crystal, space group, system, theory, result
tantalum indium carbide (Ta₂InC), R3m, at the lattice parameters of Hf₂InC, PBEsol, DOS near EF (about ±0.2 eV) 0.408 states/eV per atom; mean Fermi speed 4.714 10⁵ m/s
TaRhNi4, F-43m, +1.5% biaxial strain in the (001) plane, HSE06, DOS near EF (about ±0.2 eV) 0.633 states/eV per atom; strain energy 6.608 meV per atom; average in-plane stress (tensile positive) 5.869 GPa
Sn3Se4Te2, P-3m1, on the lattice of Pt3Se4Te2, r²SCAN+rVV10, DOS near EF (about ±0.2 eV) 0.281 states/eV per atom
silver aluminum telluride (AgAlTe₂), R3̄m, at the lattice parameters of InAlTe₂, HSE12s, DOS near EF (about ±0.2 eV) 0.206 states/eV per atom; mean Fermi speed 4.309 10⁵ m/s
AlB₃P₂As₂, P3m1, biaxially strained by -1% in the (0001) plane, HSEsol, DOS near EF (about ±0.2 eV) 0.135 states/eV per atom; strain energy 2.630 meV per atom; average in-plane stress (tensile positive) -2.651 GPa
Ca-Mg-Pd compound Ca₂Mg₃Pd₂, C2/m, -, mBEEF, DOS near EF (about ±0.2 eV) 0.484 states/eV per atom
ThCr2Si2-type Ni₂LaAs₂, -, biaxially strained by +0.75% in the (001) plane, HSE06, DOS near EF (about ±0.2 eV) 0.306 states/eV per atom; strain energy 1.064 meV per atom; average in-plane stress (tensile positive) 1.518 GPa
SnCdAu₂S₃Te, Cm, -, r2SCAN, DOS near EF (about ±0.2 eV) 0.038 states/eV per atom